First-principles data

According to B3LYP, La₇Ag₈GaO₁₆ (R3̄m, rhombohedral) (no spin) has a mass per unit volume of 5.87 g/cm3.